DFT results

Q: What does DFT-PBE give for NaH in Fm-3m?
A: The lattice constant a is 4.830 Å, the mass density is 1.415 g/cm3, the nearest-neighbor distance averaged over all atoms is 2.415 Å and the minimum nearest-neighbour distance is 2.415 Å.
In the lab, NaH (Fm-3m) shows a = 4.879 Å (fcc) and a density of 1.363 g/cm³ (rock-salt).

Task: estimate the DFT (r2SCAN) result for Ga4P2AsSb in Amm2.
Answer: lattice constant a 4.010 Å, b 8.032 Å and unit cell dimension c 11.37 Å